crystal	case	theory	remark	result
elementary step CNC(CH₃)NC* + O* → CNC(CH₂)NC* + OH* on Ru(0001)	-	r2SCAN+rVV10//rev-vdW-DF2	not checked against measurements	reaction energy at infinite separation of the adsorbed species 0.64 eV
bare Mo(110)	reaction HfCl4 → HfCl4* (between the inhibitors) at a full inhibitor layer of trimethoxy(propyl)silane (bound by Si(nPr)(OMe)3 → SiC5H13O2* + CH2O* + ½ H2; 2.0 per nm²), 1.54 nm² cell	r2SCAN+rVV10	not checked against measurements; the inhibitors move aside, over an unknown barrier	ΔE, separated reactants → adsorbed products -1.95 eV
amorphous SiO₂ surface with an OH density of 4.1 nm⁻²	reaction O-[C4H12NSi]* + Ru(EtCp)2 → O-Ru(EtCp)* + [C4H12NSi]EtCp (Ru(EtCp)2 = bis(ethylcyclopentadienyl)ruthenium) at a full inhibitor layer of bis(dimethylamino)dimethylsilane (bound by SiMe2(NMe2)2 + H* → SiC4H12N* + C2H7N; 2.1 per nm²), less one molecule per cell,, lateral cell area: 1.45 nm²	r2SCAN+rVV10	not checked against measurements; one patch of a glass that a learned potential made; the reference layer relaxed to a lower form; the slab has a lower form	ΔE, separated reactants → adsorbed products 2.33 eV; reaction energy from the separated reactants to the separated products 3.48 eV
reaction RhF* → Rh* + F* on Rh(111) precovered with 9.9 AlF per nm²	simulation cell of 1.01 nm² in the surface plane	rev-vdW-DF2	this method puts whole depositions too far uphill; the layer rearranges into a higher form than its reference, and a lower one may exist; an adsorbed state may be short-lived	reaction energy at infinite separation of the adsorbed species 0.88 eV
bare (110) face of tungsten	reaction AlMe3 → AlMe2* + Me* (AlMe3 = trimethylaluminium) at a full inhibitor layer of aniline (bound by aniline → C6H6N* + ½ H2; 2.0 per nm²), lateral cell area: 1.48 nm²	rev-vdW-DF2//r2SCAN+rVV10	not checked against measurements	ΔE, separated reactants → adsorbed products -1.47 eV